Simulation summary

Ga5Al2SbAs6 (R3m), at 6 GPa / GFN1-xTB (tight binding) / volume per atom 22.1 Å³ per atom
GaBiI (gallium bismuth iodide) (P-3m1) / PBE+D3(BJ) (remark: doubtful) / DOS near EF (about ±0.2 eV) 0.395 states/eV per atom
Hf3ZrO8 (I-42m), -1% uniaxial strain along [001] / GGA-PBEsol / effective mass of electrons 0.79 m_0
AlSiGeTaO8 (I-4m2), +1% biaxial strain in the (001) plane / LDA / volume per atom 10.0 Å³ per atom
GaAlN2 (gallium aluminum nitride) (Cm), Cm order with 44% unlike pairs / r²SCAN (remark: doubtful: it includes the strain energy of another functional's geometry) / heat of formation -1.10 eV atom⁻¹
zincblende HfC / GGA-PBEsol / incompressibility 166 GPa; vs experimental value: HfC (Fm-3m): bulk modulus 241 GPa (298 K)
MoSi2-type Cr2Al, +2% uniaxial strain along [110] / GGA-PBE / calculated bandgap 0.00 eV
LaBi2 intermetallic (Cmmm) / GGA-PBEsol / calculated density 9.981 g/cm3 / mean NN distance 3.317 Å / unit cell dimension a 4.678 Å / b-axis lattice constant 16.99 Å / lattice constant c 4.662 Å / Bi-site bond length averaged over the 12 nearest neighbours 3.555 Å